First-principles data

CuYOS (R3m); WC (remark: doubtful: it includes the strain energy of another functional's geometry); formation energy: -1.94 eV/atom
SnSi2Ge3 (Cmc21); r2SCAN; formation energy: 0.04 eV/atom
In₂SeS (P6₃mc); LDA (remark: doubtful: it includes the strain energy of another functional's geometry); formation energy: -0.53 eV/atom
InAl₃GaSb₅ (Pm); PBEsol; formation energy: -0.09 eV/atom
Ni₆PSn₂ (P-62m); PBE; formation energy: -0.28 eV/atom
PbSiGeC (I2₁2₁2₁); PBEsol; formation energy: 0.58 eV/atom
WMoTe₄ (Pmmn); r2SCAN (remark: doubtful: it includes the strain energy of another functional's geometry); formation energy: -0.18 eV/atom
La3Sn (Pm-3m); PBE; formation energy: -0.49 eV/atom